DFT results

transition-state theory on HSE06-D3(BJ)//r2SCAN+rVV10 run on bare Ge(111), with adatoms and rest atoms (2×2), etch step CF3I(g) → CF3 (on 1 Ge) + I (on 1 Ge) (CF3I breaking its C-I bond), 1.66 nm² cell (remark: not checked against measurements) finished: log10 of the rate of crossing the barrier in s⁻¹ (from the gas at 1 Torr, per free site, 25 °C) = -1.5, log10 of the rate of crossing the barrier in s⁻¹ (from the gas at 1 Torr, per free site, 250 °C) = -0.3, log10 of the rate of crossing the barrier in s⁻¹ (from the gas at 1 Torr, per free site, 600 °C) = 0.6, log10 of the rate constant of crossing the barrier in s⁻¹ (from the adsorbed state, 25 °C) = 2.1, log10 of the rate constant of crossing the barrier in s⁻¹ (from the adsorbed state, 250 °C) = 6.6, log10 of the rate constant of crossing the barrier in s⁻¹ (from the adsorbed state, 600 °C) = 8.9